Computed values

We ran RPBE//r²SCAN+rVV10 on the ligand transfer F* + SOCl2 → Cl* + SOFCl, which hands Cl to a top Zn atom (originally bonded to 5 F) on ZnF₂(110) (1.65 nm² supercell) (remark: r2SCAN+rVV10 missed its lab check on barriers; a lower path may exist; a more strongly bound state lies off this path) and found that its max_(i<j) (E_j − E_i) along the reaction path, including desorption is 0.66 eV.
When the reaction O-H* + O-Zr(C5H5)(NMe2)2* → (O)2Zr(C5H5)(NMe2)* + HNMe2 (later ligand exchange; following O-H* + ZrCp(NMe2)3 → O-Zr(C5H5)(NMe2)2* + HNMe2; the grafted Zr is bonded to one O and one OH of the surface) on hydroxylated hexagonal La₂O₃(0001) at a coverage of 10.0 OH per nm² (1.20 nm² supercell) is calculated with ωB97M-V//r²SCAN+rVV10 (remark: r2SCAN+rVV10 missed its lab check on barriers; may be largely strain; other bonds change too; the path ends above the lowest product, and the step's own rise may be far lower), the ΔE‡_overall, largest rise from any state to a subsequent one, desorption step included is 0.77 eV.
When outward diffusion of O at the Co/Si-terminated CoSi2(110) surface (the most weakly bound atom of an adsorbed layer of 9.9 O atoms/nm² (8 per cell), with the others left on the surface, from its most stable site 2.15 to 4.3 Å deep to that up to 2.15 Å deep) is calculated with rev-vdW-DF2 (remark: not checked against measurements), the effective barrier for the overall process, ZPE not included is 0.62 eV, the change in the energy barrier on including zero-point energy is -0.03 eV and the frequency prefactor evaluated at 300 °C is 6.6e+12 s⁻¹.
We ran RPBE//r²SCAN+rVV10 on the reaction O-H* + O-Ta(NtBu)(NEt2)2* → (O)2Ta(NtBu)(NEt2)* + HNEt2 (later ligand exchange; following O-H* + Ta(NtBu)(NEt2)3 → O-Ta(NtBu)(NEt2)2* + HNEt2; the grafted Ta is bonded to one O and two OH of the surface) on α-Al₂O₃(0001) hydroxylated to 15.3 bridging OH/nm² (cell area 1.37 nm²) (remark: r2SCAN+rVV10 missed its lab check on barriers; the path ends above the lowest product, and the step's own rise may be far lower) and found that its effective activation barrier E_eff (maximum height of any state above any preceding state, desorption included) is 0.13 eV.
When the reaction O-Al(iBu)2* → O-AlH(iBu)* + Me2C=CH2 (β-hydride elimination; following O-H* + Al(iBu)3 → O-Al(iBu)2* + isobutane; the grafted Al is bonded to one O and one OH of the surface) on α-cristobalite SiO₂(101) surface with 4.9 single silanol groups/nm² (cell area 1.63 nm²) is calculated with r²SCAN+rVV10 (remark: not checked against measurements; a higher saddle may lie on the way; the path ends above the lowest product, and the step's own rise may be far lower), the effective activation barrier E_eff (maximum height of any state above any preceding state, desorption included) is 2.11 eV.
We ran r²SCAN+rVV10 on the ligand transfer F* + Hhfac → hfac* + HF, which hands hfac to the added Al atom (originally bonded to 5 F) on α-AlF₃(011̄2) with an added AlF₃ monomer (1.92 nm² supercell) (remark: this method missed its lab check on barriers; a higher saddle may lie on the way; a lower path may exist; the barrier may be largely the molecule's release from another site; the product has a lower form) and found that its max_(i<j) (E_j − E_i) along the reaction path, including desorption is 2.43 eV.
When the ligand transfer F* + BBr3 → Br* + BFBr2, which hands Br to a top Sc atom (originally bonded to 5 F) on ScF3(100) at its fivefold site (1.62 nm² cell) is calculated with HSE06-D3(BJ)//r²SCAN+rVV10 (remark: r2SCAN+rVV10 missed its lab check on barriers; a higher saddle may lie on the way; a lower path may exist; a more strongly bound state lies off this path; the saddle covers only a later part of the step), the max_(i<j) (E_j − E_i) along the reaction path, including desorption is 1.42 eV.
When the ligand transfer Cl* + Zn(CH3)2 → CH3* + ZnCl(CH3), which hands CH3 to a top Hf atom (originally bonded to 4 O and 3 Cl) on chlorinated monoclinic HfO2(-111), with 9.2 Cl per nm² (1.31 nm² cell) is calculated with HSE06-D3(BJ)//r²SCAN+rVV10 (remark: r2SCAN+rVV10 missed its lab check on barriers; includes the strain of a crowded layer; the product has a lower form), the max_(i<j) (E_j − E_i) along the reaction path, including desorption is 1.92 eV.
When the etch step (*N)2(*NH)Ti(NH2) + HF(g) + H2O(g) → (*N)2(*NH)TiF + H2O(g) + NH3(g) (HF replacing NH2, with H2O as the proton's relay; Ti in place of the reacting Si atom) on β-Si₃N₄(0001) with NH₂ and NH coverages of 6.0 and 6.0 nm⁻² (cell area 1.50 nm²) is calculated with HSE06-D3(BJ)//r²SCAN+rVV10 with a ωB97M-V cluster correction (remark: r2SCAN+rVV10 missed its lab check on barriers; a higher saddle may lie on the way), the ΔE_overall (maximum of later-state minus earlier-state energy, incl. desorption) is 0.74 eV.
We ran r²SCAN+rVV10 on rescaled rev-vdW-DF2 geometries on inward fluorine diffusion at WSi₂(112) (tetragonal phase, Si-terminated) (most weakly bound atom of a 4.8 atoms/nm² F adlayer (4 per cell), the rest remaining adsorbed, from its most stable subsurface site within 2.15 Å of the surface to its most stable site at a depth of 2.15–4.3 Å) (remark: not checked against measurements; a host atom moved far off its site) and found that its effective barrier for the overall process, ZPE not included is 3.11 eV.
We ran HSE06-D3(BJ)//r²SCAN+rVV10 on the ligand transfer F* + B(CH3)3 → CH3* + BF(CH3)2, which hands CH3 to a top Zn atom (originally bonded to 4 F and 1 O) on fluorinated (101̄0) facet of wurtzite-phase ZnO carrying 11.9 F per square nanometre (1.34 nm² supercell) (remark: r2SCAN+rVV10 missed its lab check on barriers; a more strongly bound state lies off this path; the surface is metastable, as it has a lower form) and found that its max_(i<j) (E_j − E_i) along the reaction path, including desorption is 0.64 eV.
When the reaction O-Sn(iPr)(NMe2)2* + H2O → O-Sn(iPr)(NMe2)(OH)* + HNMe2 (co-reactant's ligand exchange; following O-H* + Sn(iPr)(NMe2)3 → O-Sn(iPr)(NMe2)2* + HNMe2; the grafted Sn is bonded to one O and two OH of the surface) on β-phase Ga₂O₃(010) surface after hydroxylation, with areal densities of 5.8 nm⁻² for terminal OH and 5.8 nm⁻² for bridging OH (1.37 nm² supercell) is calculated with ωB97M-V//r²SCAN+rVV10 (remark: r2SCAN+rVV10 missed its lab check on barriers; a barrierless path may exist; a higher saddle may lie on the way; other bonds change too; the barrier may be largely the molecule's release from another site; the path ends above the lowest product, and the step's own rise may be far lower; the reference surface relaxed to a lower form), the ΔE‡_overall, largest rise from any state to a subsequent one, desorption step included is 1.42 eV.
We ran r²SCAN+rVV10 on the ligand transfer F* + SiCl2(CH3)2 → Cl* + SiFCl(CH3)2, which hands Cl to a top Ga atom (originally bonded to 5 F) on glassy GaF₃ (1.39 nm² supercell) (remark: this method missed its lab check on barriers; a more strongly bound state lies off this path; one site of one small amorphous model) and found that its max_(i<j) (E_j − E_i) along the reaction path, including desorption is 0.41 eV.
We ran HSE06-D3(BJ)//r²SCAN+rVV10 on the ligand transfer F* + AlCl2(CH3) → Cl* + AlFCl(CH3), which hands Cl to a top Zr atom (originally bonded to 5 F and 3 O) on m-ZrO₂(1̄11) fluorinated to 18.0 F per nm² (1.33 nm² supercell) (remark: r2SCAN+rVV10 missed its lab check on barriers; a higher saddle may lie on the way; a more strongly bound state lies off this path; the barrier may be largely the molecule's release from another site; the starting site has a lower form; the surface is metastable, as it has a lower form) and found that its max_(i<j) (E_j − E_i) along the reaction path, including desorption is 1.69 eV.
When the reaction O-InMe2* + O → O-InOMe* + Me (ligand's substitution by a radical; following O-H* + InMe3 → O-InMe2* + CH4; the grafted In is bonded to one O and one OH of the surface) on hydroxylated bixbyite In₂O₃(111) with 3.4 bridging OH/nm² (1.78 nm² supercell) is calculated with RPBE//r²SCAN+rVV10 (remark: not checked against measurements; no saddle was found), the ΔE‡_overall, largest rise from any state to a subsequent one, desorption step included is 0.00 eV.
We ran RPBE on rescaled rev-vdW-DF2 geometries on migration of the F atom deeper into PtSi at its Si-terminated (011) surface (axes b < a < c, the most weakly bound atom of an adsorbed layer of 5.1 F atoms/nm² (4 per cell), with the others left on the surface, from its most stable site on the surface to that up to 2.37 Å deep) (remark: not checked against measurements; the saddle leads to a state with a displaced host atom) and found that its effective barrier for the overall process, ZPE not included is 4.63 eV.
When phosphorus ingress at the (110) face of tungsten (1.8 P atoms/nm² coverage, out of the favoured surface site into the favoured site 2.15 to 4.3 Å below the surface) is calculated with rev-vdW-DF2 (remark: not checked against measurements; the saddle leads to a state with a displaced host atom), the effective barrier for the overall process, ZPE not included is 8.49 eV and the change in the energy barrier on including zero-point energy is 0.02 eV.
We ran r²SCAN+rVV10 on rescaled rev-vdW-DF2 geometries on F out-diffusion at the Si/Ti-terminated C54-TiSi₂(131) surface (axes a < b < c, the most weakly bound atom of an adsorbed layer of 5.4 F atoms/nm² (4 per cell), with the others left on the surface, from its most stable site up to 2.15 Å deep to that on the surface) (remark: not checked against measurements; the saddle leads to a state with a displaced host atom) and found that its effective barrier for the overall process, ZPE not included is 0.20 eV.
We ran rev-vdW-DF2//r²SCAN+rVV10 on the reaction O-H* + TiCl4 → O-TiCl3* + HCl (first ligand exchange) on hydroxylated bixbyite Y₂O₃(111) with 3.1 bridging OH/nm² (1.94 nm² supercell) (remark: r2SCAN+rVV10 missed its lab check on barriers; a lower path may exist; other bonds change too) and found that its ΔE‡_overall, largest rise from any state to a subsequent one, desorption step included is 1.03 eV.